* amorphous In-Ga-Zn oxide (In:Ga:Zn = 1:2:1), Ga atom (neighbours O at 1.93, 1.94, 1.99 and 2.09 Å; nearest metal Zn at 2.90 Å; 1.97 Å from the defect) with the most spin in its sphere at an O vacancy (charge +1; the missing O was bonded to 1 In, 1 Ga and 1 Zn; nearest metals Ga at 2.0 Å, Zn at 2.0 Å, In at 2.9 Å, Ga at 3.1 Å and Ga at 3.2 Å): HSE06 on r2SCAN geometries (remark: a learned potential made the glass; this form is never the stable one in HSE06) local s spin magnetization inside the PAW sphere 0.099 electrons, p contribution to the atom's net spin in its projector augmented-wave (PAW) sphere 0.104 electrons, local d spin magnetization in the PAW sphere 0.010 electrons
* amorphous In-Ga-Zn oxide (In:Ga:Zn = 3:2:1), H atom (neighbours Zn at 1.74 Å (which has 3 O), Ga at 1.76 Å (4 O); nearest O at 2.54 and 2.63 Å) at an O vacancy holding one H (charge 0; as H on metal; the missing O was bonded to 1 In, 1 Ga and 1 Zn; nearest metals Ga at 1.9 Å, In at 2.0 Å, Zn at 2.3 Å, In at 2.8 Å and Ga at 3.0 Å): HSE06 on r2SCAN geometries (remark: a learned potential made the glass; it may ionize in a larger cell; this form is never the stable one in HSE06) local s spin magnetization inside the PAW sphere 0.011 electrons